Calculated properties

Sr3IrO6 (space group P21/c), Y substituting for Sr (8-fold site), 1 in 12 | MS1 (remark: not the ground state) | net spin moment of the cell 11 μB | largest spin moment on one atom 1.537 μB
BaAs2Te2Se6 (space group P-1), (110) surface, 8.6 Å film | HSEsol | calculated band gap 1.7 eV
PtSnSe, (100) film, about 9 Å thick, with Si for the outermost Sn | HISS | calculated smallest direct gap 0.776 eV
In4Se3S, freestanding sheet | DFT-PBEsol (remark: doubtful) | ionization energy 6.0 eV